La3CuSiS7 (P63), V on Cu's site; DD-RSH-CAM (remark: further charges may be stable); transition level above valence band (+2/+1) 1.05 eV
ordered Hg0.5Zn0.5S (P-4m2, no. 115), Hg(i); r²SCAN with HSE06 band edges (remark: further charges may be stable); transition level above valence band (+2/+1) 1.51 eV; transition level below conduction band (+2/+1) 0.03 eV; transition level above valence band (+1/0) 1.53 eV; transition level below conduction band (+1/0) 0.01 eV
R-niobia (C2/m, no. 12), O(i); r²SCAN with HSE06 band edges (remark: further charges may be stable); transition level above valence band (+3/0) 1.00 eV; transition level below conduction band (+3/0) 2.72 eV
hexagonal tungsten bronze-type aluminum trifluoride, F(i); r²SCAN with HSE06 band edges; transition level above valence band (+1/0) 0.65 eV